With DFT (r2SCAN), we obtain for InSbTe$_2$ [R3m] a lattice parameter along the a axis of 4.377 Å and a c-axis length of 24.23 Å.
Calculations on YCuO$_3$ [Pnma] with hybrid DFT (HSE06) yield a lattice parameter along the a axis of 6.310 Å, a cell parameter along the b axis of 6.882 Å, a c-axis length of 5.216 Å, a mass density of 5.878 g/cc, an average nearest-neighbor distance of 1.918 Å and a shortest interatomic contact of 1.811 Å.
With DFT (r2SCAN), we obtain for CrCoB [Fmmm] a lattice parameter along the a axis of 4.130 Å, a cell parameter along the b axis of 7.053 Å, a c-axis length of 7.333 Å, a mass density of 7.571 g/cc, an average nearest-neighbor distance of 2.129 Å and a shortest interatomic contact of 2.065 Å.
With DFT (r2SCAN), we obtain for TiPtO$_4$ [I4$_1$md] a lattice parameter along the a axis of 6.497 Å and a c-axis length of 6.085 Å.
Calculations on Y$_7$Au$_2$Te$_2$ [Imm2] with DFT (r2SCAN) yield a lattice parameter along the a axis of 4.063 Å, a cell parameter along the b axis of 15.62 Å and a c-axis length of 9.778 Å.
Calculations on BaSrGe2 [Pmc21] with DFT (r2SCAN) yield a lattice parameter along the a axis of 4.231 Å, a cell parameter along the b axis of 6.325 Å and a c-axis length of 9.197 Å.
Calculations on Al$_{Sn}$ (4-fold site) in stannous sulfide [Amm2] (dopant: Al, 8.33%) with r²SCAN+rVV10 yield a lattice parameter along the a axis of 3.948 Å, a cell parameter along the b axis of 9.233 Å, a c-axis length of 8.279 Å, an average distance from the dopant site to its 4 nearest neighbors of 2.294 Å and a lattice volume change on a per-atom basis of -1.893 %.
With DFT (PBEsol), we obtain for Pb$_6$SnSe$_4$Te$_3$ [Cm] a lattice parameter along the a axis of 7.616 Å, a cell parameter along the b axis of 4.410 Å and a c-axis length of 25.25 Å.